{"formula": "Pca2₁ Hf0.5Zr0.5O2 with an uncompensated oxygen-vacancy concentration of 1.56% of the O sublattice", "case": "coherent with the (111) plane of the polar phase at -2% biaxial strain, in its own most stable orientation, one SQS supercell (Hf16Zr16O63)", "xc": "DFT-r2SCAN", "remark": "not checked against measurements", "energy relative to the polar o-phase (Pca2_1) film [meV per formula unit]": -0.3}
{"formula": "beta-Ga2O3", "sg": "C2/m, no. 12", "case": "hydrogen interstitial defect complexed with an iron atom occupying a gallium lattice site, charge 0, spin 2, on the Ga site with 6 O at a mean 2.00 Å, about C1 symmetry, nucleus: Ga with 4 O at 1.81 to 1.86 Å, 3.38 Å from the atom with the most spin", "xc": "DFT-HSE06", "⁶⁹Ga nuclear quadrupole coupling eQV_zz/h [MHz]": 17.0, "EFG asymmetry parameter η": 0.49, "net spin within the atom's Voronoi cell [electrons]": 0.005, "s-orbital spin population in the atom's PAW sphere [electrons]": 0.002, "spin-up minus spin-down p occupation in the atom's PAW sphere [electrons]": 0.003, "d-orbital spin population in the atom's PAW sphere [electrons]": 0.001}
{"formula": "otherwise hydrogen-terminated Si(001) 2x1 surface", "case": "reaction Sb(CH3)3(g) → Sb(CH3)2* + CH3* (dissociative adsorption) at neighbouring atoms of two dimers in one row (bare Si and bare Si), lateral cell area of 2.36 nm²", "xc": "transition-state theory on ωB97M-V//r2SCAN+rVV10", "remark": "r2SCAN+rVV10 missed its lab check on barriers", "log10[k(400 °C)/s⁻¹], starting from the adsorbed state": 0.4, "log10[k(600 °C)/s⁻¹], starting from the adsorbed state": 3.3, "log10[k(800 °C)/s⁻¹], starting from the adsorbed state": 5.0, "log10[k(1000 °C)/s⁻¹], starting from the adsorbed state": 6.3}
{"formula": "amorphous multicomponent oxide with In, Ga and Zn cations in a mole ratio of 1:1:4", "case": "O atom (neighbours Zn at 1.96 Å (which has 4 O), Zn at 2.04 Å (4 O), Zn at 2.05 Å (4 O), In at 2.14 Å (5 O); 2.43 Å from the defect) at an O vacancy (charge +2; the missing O was bonded to 1 In and 3 Zn; nearest metals Zn at 1.8 Å, Zn at 2.0 Å, Zn at 2.2 Å, In at 2.4 Å and Ga at 3.5 Å)", "xc": "HSE06 ΔSCF on r2SCAN geometries", "remark": "not checked against measurements; a learned potential made the glass; without the cell's charged background, about 0.2 eV higher per unit of positive charge", "O 1s core-level binding energy shift relative to the O average in the defect-free film [eV]": 0.28}
{"formula": "ordered Hf0.5Zr0.5O2", "sg": "Pc, no. 7", "case": "yttrium atom occupying a zirconium lattice site complexed with a carbon atom occupying an oxygen lattice site, polar orthorhombic phase, Hf and Zr in alternate (001) planes, charge +2, spin 1/2, on the O site with 2 Hf and 2 Zr at a mean 2.19 Å, about C1 symmetry, nucleus: Y with 7 O at 2.11 to 2.82 Å, part of the defect, 3.3 Å from the atom with the most spin", "xc": "r2SCAN on HSE06 geometries", "net spin within the atom's Voronoi cell [electrons]": -0.002}
{"formula": "InP", "sg": "F-43m, no. 216", "case": "As_P substitutional defect at a 30° Shockley partial with P core, Burgers vector 1/6⟨112⟩, line along ⟨110⟩, glide plane (111), core structure: glide set, with its core atoms paired along the line, one defect per 16.7 Å of line", "xc": "dielectric-dependent r2SCAN hybrid on r2SCAN geometries", "remark": "the same calculation in r2SCAN missed its lab check in Si", "defect–dislocation interaction energy at defect charge q = 0, with attraction counted as positive [eV]": 0.09}
{"formula": "Pca2₁ ZrO2 with an uncompensated oxygen-vacancy concentration of 3.12% of the O sublattice", "case": "(111) film at -2% biaxial strain, Zr32O62 cell, lowest unconstrained path found for polarization reversal in 32 formula units", "xc": "r2SCAN+rVV10", "transition-state volume per cation [Å³]": 33.13, "theoretical band gap (at the transition state) [eV]": 1.65}
{"formula": "corundum (Al2O3)", "case": "fluorine atom occupying an oxygen lattice site complexed with a calcium atom occupying an aluminum lattice site, charge +1, spin 1/2, about C1 symmetry, nucleus: Al with 6 O at 1.85 to 1.97 Å, 1.87 Å from the atom with the most spin", "xc": "r2SCAN on HSE06 geometries", "²⁷Al quadrupolar coupling constant [MHz]": 1.31, "net spin within the atom's Voronoi cell [electrons]": -0.004}
{"formula": "hydroxylated α-cristobalite SiO2(101) (single silanols, 4.9 OH/nm²)", "case": "reaction Ge-O-H* + Sn(NMe2)4 → Ge-O-Sn(NMe2)3* + HNMe2 (next cycle's ligand exchange; following O-H* + GeCl4 → O-GeCl3* + HCl and then O-GeCl3* + H2O → O-GeCl2(OH)* + HCl and then O-GeCl2(OH)* + H2O → O-GeCl(OH)2* + HCl and then O-GeCl(OH)2* + H2O → O-Ge(OH)3* + HCl; the grafted Ge is bonded to one O of the surface), lateral cell size 1.63 nm²", "xc": "HSE06-D3(BJ)//r2SCAN+rVV10 with a ωB97M-V cluster correction", "remark": "r2SCAN+rVV10 missed its lab check on barriers; a lower path may exist", "barrier height ΔE‡ referenced to the adsorbed reactant state [eV]": 0.52, "TS energy relative to isolated reactants [eV]": -1.06, "E(TS) − E(adsorbed products) [eV]": 0.88, "overall energy barrier including desorption (largest rise from any state to a subsequent one) [eV]": 0.77}
{"formula": "the reaction SiH2I2* → SiH2I* + I* on Si-terminated PtSi(011) (axes b < a < c) precovered with 4.4 PF3 per nm²", "case": "1.58 nm² cell", "xc": "optB88-vdW//rev-vdW-DF2", "remark": "the same calculation in rev-vdW-DF2 missed its lab check on clean surfaces' barriers; the layer has a lower arrangement that the search missed; the surface itself rearranges; the layer rearranges into a higher form than its reference, and a lower one may exist; the search may have missed a lower arrangement of the layer; any barrier to entering the layer is left out", "apparent activation energy relative to the gas-phase reactant [eV]": -0.10}
{"formula": "wurtzite GaN", "case": "scandium atom occupying a gallium lattice site complexed with a manganese atom occupying a gallium lattice site, charge 0, spin 2, about Cs symmetry, nucleus: Ga with 4 N at 1.92 to 1.95 Å, 3.22 Å from the atom with the most spin, mean of 2 alike", "xc": "DFT-HSE06", "⁶⁹Ga nuclear quadrupole coupling eQV_zz/h [MHz]": 3.11, "EFG asymmetry parameter η": 0.74, "net spin within the atom's Voronoi cell [electrons]": 0.012, "s-orbital spin population in the atom's PAW sphere [electrons]": 0.003, "spin-up minus spin-down p occupation in the atom's PAW sphere [electrons]": 0.005, "d-orbital spin population in the atom's PAW sphere [electrons]": 0.003}
{"formula": "ordered Mg0.125Zn0.875Se", "sg": "F-43m, no. 216", "case": "niobium atom occupying a zinc lattice site, ordered alloy, 4-fold Se-coordinated 4b site, mean host bond length 2.47 Å, pure-element chemical potentials", "xc": "DFT-HSE06", "remark": "a hybrid suits this metal reservoir poorly; not checked against measurements", "formation energy ΔEf with the Fermi level at the center of the bandgap [eV]": 1.42, "lowest-formation-energy charge state at midgap [e]": 1, "E_form at the VBM (q = +3) [eV]": -0.31, "E_form at the VBM (q = +2) [eV]": -0.29, "E_form at the VBM (q = +1) [eV]": 0.17, "E_form at the VBM (q = 0) [eV]": 2.37}